First-principles data

Calculations on RuCo3Ag [R3m] (under 4 GPa) with GGA-PBEsol yield a magnetic moment per atom of 0.92 μB per atom. Calculations on La2FeAlO6 [P4/mmm] with LAK yield a magnetic moment per atom of 0.50 μB per atom. With GAM, we obtain for FeS2I [C2/m] (biaxial ε∥ = +1.5%, (001) plane) a magnetic moment per atom of 0.00 μB per atom. With GGA-PBEsol, we obtain for CrCo2Ge [Fm-3m] (-1.5% biaxial strain in the (110) plane) a magnetic moment per atom of 1.00 μB per atom. With HSE, we obtain for Ba2WCuO6 [I4/mmm] a magnetic moment per atom of 0.10 μB per atom. Calculations on Co4NiPt4Cu [Cm] with HSE12s yield a magnetic moment per atom of 1.09 μB per atom. Calculations on MnWB [P4/mbm] (at the lattice parameters of MoWB) with HISS yield a magnetic moment per atom of 1.29 μB per atom. Calculations on CoCu3In2 [Cm] with r²SCAN yield a magnetic moment per atom of 0.24 μB per atom. With PBEsol+SOC, we obtain for TlCoCl3 [P63/mmc] (parallel spins) a magnetic moment per atom of 0.60 μB per atom. With r²SCAN, we obtain for CsCrO2 [Fd-3m] a magnetic moment per atom of 0.75 μB per atom. Calculations on CeCoNiBi2 [P4/nmm] with r²SCAN (remark: doubtful) yield a magnetic moment per atom of 0.05 μB per atom. Calculations on MnRuBi3 [Cmmm] with GGA-PBEsol yield a magnetic moment per atom of 0.75 μB per atom.